crystal & space group & system & functional & result \\
\hline
tetragonal BaSrTi$_2$O$_6$ & P4/mmm, #123 & (100) biaxial strain, ε = +2.4% & DFT-PBE & strain energy 13.11 meV/atom; half-trace of the in-plane stress tensor (compression negative) 6.816 GPa \\
trigonal In$_2$AlP$_3$ & P3m1, #156 & - & GLLB-SC & electron effective mass 0.13 m₀ \\